Calculated properties

| Formula | Symmetry | System | Theory | Remark | Isotropic hyperfine coupling constant of ¹⁷⁷Hf [MHz] | ¹⁷⁷Hf anisotropic hyperfine parameter b (A∥ = a + 2b) [MHz] |
|---|---|---|---|---|---|---|
| monoclinic HfO2 | P21/c, #14 | Os(Hf) center, charge +1, spin 3/2, about C1 symmetry, nucleus: Hf with 7 O at 2.04 to 2.21 Å, 3.19 Å from the atom with the most spin | r2SCAN on HSE06 geometries | hardly checked against measurements for such a metal; the isotropic part lacks core polarization | 10.5 | 0.68 |
| ZrHfO4 | Pc, #7 | W(Hf)–Al(Zr) pair, polar orthorhombic phase, Hf and Zr in alternate (001) planes, charge +2, spin 1/2, about C1 symmetry, nucleus: Hf with 7 O at 2.00 to 2.31 Å, 2.28 Å from the atom with the most spin | PBEsol on HSE06 geometries | the isotropic part lacks core polarization | -9.28 | -0.28 |